Simulation summary

free-standing (112) slab of tetragonal (P42/nmc) Hf0.5Zr0.5O2 with 8 cation layers, indexed on a 3.6 × 3.6 × 5.2 Å cell, Hf and Zr in alternate planes, with 2 H2O taken up on each face per 37 Å² cell by r²SCAN+rVV10 (remark: the same calculation in HSE06 missed its lab check; it may have no barrier to the lower form; sensitive to the arrangement of H; only metastable; the k-mesh can miss a band edge) -> ionisation energy (from the bulk band edge, face with the higher vacuum level) 6.95 eV, ionisation energy (from the bulk band edge, face with the lower vacuum level) 6.49 eV
free-standing (0001) film of 4 cation layers cut from hexagonal (P-3m1) La2O3, indexed on a 3.9 × 3.9 × 6.1 Å cell, 2×2 cell, with 1 × (3 O replaced by 2 N) on each face per 53 Å² cell by HSE06 on r²SCAN+rVV10 geometries (remark: not checked against measurements; the k-mesh can miss a band edge) -> ionisation energy (mean of both faces) 4.54 eV, electron affinity (mean of both faces) 1.91 eV, calculated band gap (counting any surface states) 2.63 eV
free-standing ZrO2 slab (parent phase: polar orthorhombic Pca21, orientation: (010), cation layers: 6), polar axis c, 2×1 cell, bare, doped with 1 Al for Zr and 1 interstitial H per 54 Å² cell, dopants in the middle layers by one-shot HSE06 on r²SCAN+rVV10 orbitals and geometries (remark: not checked against measurements; the k-mesh can miss a band edge) -> ionisation energy (face with the higher vacuum level) 8.86 eV, ionisation energy (face with the lower vacuum level) 8.76 eV, electron affinity (face with the higher vacuum level) 3.98 eV, electron affinity (face with the lower vacuum level) 3.89 eV, calculated band gap (counting any surface states) 4.88 eV
a free-standing (011) film of 8 cation layers cut from polar orthorhombic (Pca21) HfO2, polar axis c, with 4 H2O taken up on each face and 1 × (H⁺ taken off on the positive face and H⁺ added on the negative face) per 37 Å² cell by r²SCAN+rVV10 (remark: the same calculation in HSE06 missed its lab check; some molecules are loosely bound and turn easily; sensitive to the arrangement of H; the k-mesh can miss a band edge) -> ionisation energy (from the bulk band edge, polarization's negative face) 6.30 eV
a free-standing (010) film of 6 cation layers cut from polar orthorhombic (Pca21) ZrO2, polar axis c, with 2 HF taken up on each face per 27 Å² cell by HSE06 on r²SCAN+rVV10 geometries (remark: not checked against measurements; sensitive to the arrangement of H; the k-mesh can miss a band edge) -> ionisation energy (mean of both faces) 8.81 eV, electron affinity (mean of both faces) 3.17 eV
a free-standing (010) film of 6 cation layers cut from polar orthorhombic (Pca21) Hf0.5Zr0.5O2, polar axis c, Hf and Zr in alternate planes, 2×1 cell, bare, doped with 1 La for Hf and 1 interstitial H per 53 Å² cell, dopants in the second cation layer by one-shot HSE06 on r²SCAN+rVV10 orbitals and geometries (remark: not checked against measurements; the k-mesh can miss a band edge) -> ionisation energy (face near the dopants) 8.81 eV, ionisation energy (far face) 8.84 eV, electron affinity (face near the dopants) 3.40 eV, electron affinity (far face) 3.43 eV, calculated band gap (counting any surface states) 5.41 eV
free-standing Hf0.5Zr0.5O2 slab (parent phase: monoclinic P21/c, orientation: (111), cation layers: 6), Hf and Zr in alternate planes, bare, doped with 1 Ti for Hf per 49 Å² cell, dopants in the second cation layer by r²SCAN+rVV10 (remark: not checked against measurements; the k-mesh can miss a band edge) -> ionisation energy (face near the dopants) 7.11 eV, ionisation energy (far face) 7.00 eV, electron affinity (face near the dopants) 3.82 eV, electron affinity (far face) 3.70 eV, calculated band gap (counting any surface states) 3.30 eV